Computed values

* o-HfO2 (Pca21), F at the O position complexed with Sc at the Hf position, minimum-energy configuration at every charge state: hybrid DFT (HSE06) (remark: not checked against measurements) formation energy change ΔE_form of the defect in charge state 0 for a -1.5% hydrostatic change in cell volume 7 meV, formation energy change ΔE_form of the defect in charge state 0 for a +1.5% hydrostatic change in cell volume -11 meV, ΔE_form (-2% biaxial strain, (001) plane, q = 0) -31 meV, ΔE_form (+2% biaxial strain, (001) plane, q = 0) -4 meV, ΔEf (q = 0) at -1% strain under uniaxial stress along [100] -4 meV, ΔEf (q = 0) at +1% strain under uniaxial stress along [100] 2 meV
* ordered Hf0.5Zr0.5O2 (Pc), Sc at the Hf position complexed with Sr at the Hf position, ordered alloy, lowest-energy configuration for each charge state: hybrid DFT (HSE06) (remark: not checked against measurements) formation enthalpy change ΔHf of the defect (q = -1, EF = E_VBM) at -1.5% hydrostatic volumetric strain 284 meV, formation enthalpy change ΔHf of the defect (q = -1, EF = E_VBM) at +1.5% hydrostatic volumetric strain -280 meV, change in defect formation energy at -2% biaxial strain in the (001) plane for charge state -1, with the Fermi level at the VBM 320 meV, change in defect formation energy at +2% biaxial strain in the (001) plane for charge state -1, with the Fermi level at the VBM -351 meV, strain-induced shift in formation energy for charge state q = -1 with EF at the valence band maximum, uniaxial stress along [100], ε = -1% 60 meV, strain-induced shift in formation energy for charge state q = -1 with EF at the valence band maximum, uniaxial stress along [100], ε = +1% -66 meV
* α-quartz SiO2 (P3221), C at the O position complexed with C at the O position, minimum-energy configuration at every charge state: hybrid DFT (HSE06) (remark: depends on the cell's size; not checked against measurements) formation energy change ΔE_form of the defect in charge state 0 for a -1.5% hydrostatic change in cell volume -60 meV, formation energy change ΔE_form of the defect in charge state 0 for a +1.5% hydrostatic change in cell volume 75 meV, ΔE_form (-2% biaxial strain, (001) plane, q = 0) -180 meV, ΔE_form (+2% biaxial strain, (001) plane, q = 0) 281 meV, E_form(ε = -1%) − E_form(ε = 0), uniaxial σ ∥ [100], q = 0, lowest-energy orientation -99 meV, E_form(ε = +1%) − E_form(ε = 0), uniaxial σ ∥ [100], q = 0, lowest-energy orientation -16 meV
* monoclinic ZrO2, Mg at the Zr position complexed with Sc at the Zr position, minimum-energy configuration at every charge state: hybrid DFT (HSE06) (remark: the pair may not be bound; not checked against measurements) formation enthalpy change ΔHf of the defect (q = -3, EF = E_VBM) at -1.5% hydrostatic volumetric strain 55 meV, formation enthalpy change ΔHf of the defect (q = -3, EF = E_VBM) at +1.5% hydrostatic volumetric strain -9 meV, change in defect formation energy at -2% biaxial strain in the (001) plane for charge state -3, with the Fermi level at the VBM 322 meV, change in defect formation energy at +2% biaxial strain in the (001) plane for charge state -3, with the Fermi level at the VBM -207 meV, strain-induced shift in formation energy for charge state q = -3 with EF at the valence band maximum, uniaxial stress along [100], ε = -1% 119 meV, strain-induced shift in formation energy for charge state q = -3 with EF at the valence band maximum, uniaxial stress along [100], ε = +1% -114 meV
* bixbyite In2O3 (Ia-3), Ga on In's site next to Mo on In's site, in its lowest form at each charge: hybrid DFT (HSE06) (remark: the supercell may bias an open shell's anisotropy; not checked against measurements) formation enthalpy change ΔHf of the defect (q = +1, EF = E_VBM) at -1.5% hydrostatic volumetric strain -198 meV, formation enthalpy change ΔHf of the defect (q = +1, EF = E_VBM) at +1.5% hydrostatic volumetric strain 188 meV, formation energy relative to the unstrained crystal at -2% biaxial strain in the (001) plane, most stable orientation, defect charge +1, Fermi energy at the valence band edge -253 meV, strain-induced shift in formation energy for the lowest-energy defect orientation, uniaxial stress along [110], -1% strain, q = +1, EF = E_VBM -56 meV, strain-induced shift in formation energy for the lowest-energy defect orientation, uniaxial stress along [110], +1% strain, q = +1, EF = E_VBM 32 meV
* alpha-Al2O3, F at the O position complexed with Ga at the Al position, minimum-energy configuration at every charge state: hybrid DFT (HSE06) (remark: not checked against measurements) formation enthalpy change ΔHf of the defect (q = +1, EF = E_VBM) at -1.5% hydrostatic volumetric strain 108 meV, formation enthalpy change ΔHf of the defect (q = +1, EF = E_VBM) at +1.5% hydrostatic volumetric strain -106 meV, change in defect formation energy at -2% biaxial strain in the (001) plane for charge state +1, with the Fermi level at the VBM 291 meV, change in defect formation energy at +2% biaxial strain in the (001) plane for charge state +1, with the Fermi level at the VBM -80 meV, strain-induced shift in formation energy for the lowest-energy defect orientation, uniaxial stress along [100], -1% strain, q = +1, EF = E_VBM 38 meV, strain-induced shift in formation energy for the lowest-energy defect orientation, uniaxial stress along [100], +1% strain, q = +1, EF = E_VBM -42 meV
* bixbyite Sc2O3, F at the O position complexed with F at the O position, minimum-energy configuration at every charge state: hybrid DFT (HSE06) (remark: not checked against measurements) formation energy change ΔE_form of the defect in charge state 0 for a -1.5% hydrostatic change in cell volume 90 meV, formation energy change ΔE_form of the defect in charge state 0 for a +1.5% hydrostatic change in cell volume -92 meV, formation energy relative to the unstrained crystal at -2% biaxial strain in the (001) plane, most stable orientation, defect charge 0 53 meV, formation energy relative to the unstrained crystal at +2% biaxial strain in the (001) plane, most stable orientation, defect charge 0 -178 meV, E_form(ε = -1%) − E_form(ε = 0), uniaxial σ ∥ [110], q = 0, lowest-energy orientation 8 meV, E_form(ε = +1%) − E_form(ε = 0), uniaxial σ ∥ [110], q = 0, lowest-energy orientation -58 meV
* alpha-Ge, C–vacancy pair, minimum-energy configuration at every charge state: hybrid DFT (HSE06) (remark: the spin is unsure) formation energy change ΔE_form of the defect in charge state 0 for a -1.5% hydrostatic change in cell volume -228 meV, formation energy change ΔE_form of the defect in charge state 0 for a +1.5% hydrostatic change in cell volume 201 meV, formation energy relative to the unstrained crystal at -2% biaxial strain in the (001) plane, most stable orientation, defect charge 0 -591 meV, formation energy relative to the unstrained crystal at +2% biaxial strain in the (001) plane, most stable orientation, defect charge 0 234 meV, E_form(ε = -1%) − E_form(ε = 0), uniaxial σ ∥ [110], q = 0, lowest-energy orientation -238 meV, E_form(ε = +1%) − E_form(ε = 0), uniaxial σ ∥ [110], q = 0, lowest-energy orientation 7 meV